Simulation summary

Task: estimate the hybrid DFT (HSE06) result for a Hf atom (bonded to 5 O at 1.93 to 2.21 Å; 0.5 Å into the amorphous SiO2 from the SiO2/HfO2 interface nearest the channel's upper face) in a stack of HfO₂/SiO₂ doped with Al on (001)-oriented Si (remark: one small model of the interface).
Answer: ground-state IAO charge of Hf 1.65 e

Q: What does hybrid DFT (HSE06) give for a Hf atom (bonded to 7 O at 1.93 to 2.63 Å and 1 H at 1.96 Å; bonded to the added H; 1.3 Å into the monoclinic HfO2 from the interface) at interstitial H (charge -1; 1.2 Å into the monoclinic HfO2 from the interface) in a stack of monoclinic HfO2(001) on amorphous SiO2 (remark: one small model of the interface)?
A: The ground-state IAO charge of Hf is 1.46 e.